Simulation summary

According to r2SCAN meta-GGA, an O atom (bonded to 1 In and 2 Ga; 3.76 Å from the defect) at an O vacancy (charge +2; the missing O was bonded to 2 In and 2 Zn; nearest metals Zn at 2.0 Å, In at 2.2 Å, In at 2.5 Å, Zn at 2.6 Å and Ga at 3.1 Å) in amorphous InGaZnO4 (remark: such values missed their lab check; a learned potential made the glass; includes a lasting rearrangement of the glass) has a C_Q(¹⁷O) of 5.00 MHz and an EFG asymmetry parameter η of 0.76.